Calculated properties

Calculations on the gas-phase conversion of HfF3I to HfF2I2 via protonolysis by HI with release of HF with CCSD(T)//ωB97X-D3(BJ) (remark: the same calculation in ωB97M-V missed its lab check on transition metals' reaction enthalpies) yield a reaction enthalpy at 298 K of 34.5 kJ/mol.
With RPBE//rev-vdW-DF2, we obtain for [CH3][N]1[SiH]2[N]([CH3])[C]12[CH3] adsorbed on Ni(111) (remark: the same calculation in rev-vdW-DF2 missed its lab check; some starts fell apart, so it may be short-lived) an adsorption energy (negative if bound) of -2.44 eV and a formation energy (against CH4(g), NH3(g), SiH4(g) and H2(g)) of 3.85 eV.
With DFT (PBEsol), we obtain for the P21/c monoclinic phase of Hf0.5Zr0.5O2 with Ag dopants at 6.25% of cation sites and charge-neutralizing O vacancies at 4.69% of sites (unstressed, disorder represented by a single Hf15Zr15Ag2O61 quasirandom cell) (remark: not checked against measurements) a shortest edge of the pseudocubic cell of 5.120 Å, a middle edge of the pseudocubic cell of 5.186 Å and a longest edge of the pseudocubic cell of 5.303 Å.
With rev-vdW-DF2, we obtain for the band of the wag of SH2 bonded to Zn (mixed with the rock of SH2 bonded to Zn; the higher in wavenumber of 2 such; one mode per cell) at the reacting site after the step S-H* + HfCl4 → S-HfCl3* + HCl on zinc-blende ZnS(110), with one H2S for each top Zn, a third of them split into SH and H (1.2 nm² cell) (remark: the product may have lower forms) a harmonic wavenumber of 536 cm-1.
With rev-vdW-DF2, we obtain for an ordered monolayer of the phosphonic acid C6H7O3P (R-PO(OH)2 → RPO3H* + ½ H2, R = phenyl) on bare WC(0001), ending in W (surface density 3.9 molecules per nm², 2 in each cell) (remark: this kind of calculation missed its lab check; such tilts were far too large) a mean tilt of the tails from the surface normal of 4 degrees.
With DFT (PBEsol), we obtain for nickel interstitial migration in theta-aluminium oxide (path: the lowest for long-range travel along one line, charge 0) (remark: not checked against measurements) a lowest principal value of the saddle's elastic dipole less the ground state's orientation average (positive if it expands the crystal) of -3.5 eV, a middle principal value of the saddle's elastic dipole less the ground state's orientation average (positive if it expands the crystal) of -1.0 eV and a highest principal value of the saddle's elastic dipole less the ground state's orientation average (positive if it expands the crystal) of 1.8 eV.
With r²SCAN + harmonic transition-state theory, we obtain for sulfur interstitial migration in tantalum heminitride (P-31m, No. 162) (stable site: S in place of N, N pushed out, fastest path inside the (001) plane, 1 bar partial pressure of both H2S and H2, dilute, no compound forming) (remark: not checked against measurements; the lowest interstitial has a host atom off its site, which may take a high barrier to reach; in the undisturbed crystal it would dissolve less, bind to vacancies more strongly and perhaps move faster; one saddle of the network is mostly a move of host atoms, with an assumed prefactor; reaching this path from the most stable site may cost more) a log10 of the permeability in atoms/(m s) (100 °C) of -43.8, a log10 of the permeability in atoms/(m s) (400 °C) of -15.7 and a log10 of the permeability in atoms/(m s) (800 °C) of -2.5.
Calculations on the BNH3F3 crystal (crystalline molecular solid, Pbca phase, Z = 8 per primitive cell) with r²SCAN-D4//rev-vdW-DF2 (remark: the same calculation in rev-vdW-DF2 missed its lab check on differences between like compounds; the molecule's bonding changes as it leaves the crystal) yield a static sublimation energy (no vibrations) of 124.7 kJ/mol, a sublimation enthalpy at 298 K of 118.7 kJ/mol and a D4 dispersion part of the static sublimation energy of 16.7 kJ/mol.
Calculations on substitutional scandium on the aluminum site next to substitutional zirconium on the aluminum site (Sc_Al–Zr_Al) in wurtzite aluminium nitride (P63mc, No. 186) (charge 0, spin 1/2, about C1 symmetry, nucleus: Zr with 4 N at 2.04 to 2.12 Å, part of the defect and with the most spin) with HSE06 hybrid DFT yield a net spin on the atom (in its Voronoi cell) of 0.323 electrons, a net s spin on the atom (in its PAW sphere) of 0.027 electrons, a net p spin on the atom (in its PAW sphere) of 0.013 electrons, a net d spin on the atom (in its PAW sphere) of 0.159 electrons and a net f spin on the atom (in its PAW sphere) of 0.002 electrons.
With RPBE ΔSCF on r²SCAN+rVV10 geometries, we obtain for a C atom (in C2H5Al; bonded to 3 H and C) of reacted AlEt3 (split into C2H5Al (on Pd) and 2 × C2H5 (on Pd)) on clean (111) surface of palladium (surface coverage 0.95 nm⁻²) (remark: its lab check passed, but had no case like this; other products may be lower; a charge-transfer final state, so the main line may lie higher) a core-level C 1s binding energy (from the Fermi level, calibrated to one measured line) of 284.59 eV.
With r²SCAN-D4/SMD//B3LYP-D4, we obtain for the aqueous-phase reaction Ge(SiH3)2(OH)-GeH3 + OH⁻ (Ge–Ge cleavage, SiGe cluster model) (microsolvated by 3 extra waters, 1 mol/L etchant, associative route) (remark: this method missed its lab check; ωB97M-V's barriers for Ge and SiGe are far above those from measured etch rates) a Gibbs energy barrier at 25 °C (largest rise from the reactants or any minimum reached first) of 69.2 kJ/mol and a log10 of the Eyring rate per bond in s⁻¹ (25 °C, 1 mol/L of etchant) of 0.7.
With r²SCAN+rVV10, we obtain for a Si atom (bonded to F and 3 C) of intact adsorbed SiMe3F on hydroxylated m-HfO2(-111) with terminal and bridging OH coverages of 2.3 and 2.3 nm⁻² (surface coverage 0.76 nm⁻²) (remark: at best metastable, as a reacted form is lower) a bond length Si-F of 1.67 Å, a shortest bond length Si-C of 1.84 Å, a longest bond length Si-C of 1.86 Å and a height above the adsorbate-free surface's top heavy atom of 1.9 Å.